{"formula": "monoclinic Al4GaB7P12", "sg": "Cm, #8", "case": "two dopants in close proximity", "xc": "HSE06", "remark": "doubtful: the reference from which the result counts may be unsound", "pair interaction energy E_int (negative values indicate attraction) [eV]": -0.492}
{"formula": "tetragonal Ti3Cu2(110) surface", "sg": "I4/mmm, #139", "case": "8.7-Å-thick slab", "xc": "HSEsol", "average DOS within approximately ±0.2 eV of the Fermi level [states/eV per atom]": 0.660}
{"formula": "rhombohedral ordered Cd0.75Hg0.25S0.5Te0.5", "sg": "R3m, #160", "case": "substitutional Bi impurity at the Te site (Bi_{Te}) (next to 1 Cd and 3 Hg), sublattice concentration 1/8", "xc": "MACE-MPA-0 (machine-learned potential)", "substitutional energy [eV]": 1.1}
{"formula": "monoclinic MgPb4Se5", "sg": "C2/m, #12", "xc": "HISS+SOC", "calculated lowest direct band-gap energy E_dir [eV]": 0.940}
{"formula": "trigonal ordered Hf0.25Zr0.75P", "sg": "P3m1, #156", "case": "neutral interstitial P (P_{i}), supercell size: 32 atoms", "xc": "r2SCAN+D3(BJ)", "average DOS within approximately ±0.4 eV of the Fermi level [states/eV per atom]": 0.396}
{"formula": "trigonal ordered Hf0.5Zr0.5SeTe", "sg": "P3m1, #156", "case": "neutral Te-on-Se antisite defect (Te_{Se}) (site 2 of 4), supercell size: 48 atoms, reference: pure elements", "xc": "rev-vdW-DF2", "remark": "doubtful: it includes the strain energy of another functional's geometry", "formation energy [eV]": 0.7}
{"formula": "MgCdSSe", "sg": "P4/mmm", "case": "Zn substituting for Mg, 1 in 8", "xc": "PBEsol", "substitutional energy [eV]": 1.8}
{"formula": "rhombohedral FeCo4", "sg": "R-3m, #166", "xc": "SevenNet-l3i5 (machine-learned potential)", "second-order elastic constant C44 [GPa]": 55.00, "isotropic Poisson ratio (VRH)": 0.362, "longitudinal acoustic velocity (polycrystalline average) [km s⁻¹]": 5.052, "transverse elastic wave velocity in the polycrystal [km s⁻¹]": 2.353, "Debye temperature (elastic) [K]": 357.4}